Computed values

We ran rev-vdW-DF2 on cyclo[CH2CH2CH2CH2CH2](ads) on Mo(321) and found that its zero-point energy change on adsorption (ΔZPE) is -0.01 eV, its adsorbate net charge from Bader charge analysis is -0.07 e, its adsorption-induced work function shift Δφ for a surface area of 1.11 nm² per adsorbate is -0.74 eV and its highest-frequency harmonic mode of the adsorbate is 3007 1/cm.
We ran rev-vdW-DF2 on MoH2Cp2 adsorbed on Si-terminated hexagonal MoSi2(10-11) and found that its zero-point energy change on adsorption (ΔZPE) is -0.01 eV, its adsorbate net charge from Bader charge analysis is 0.00 e, its adsorption-induced work function shift Δφ for a surface area of 1.78 nm² per adsorbate is -1.06 eV and its highest-frequency harmonic mode of the adsorbate is 3164 1/cm.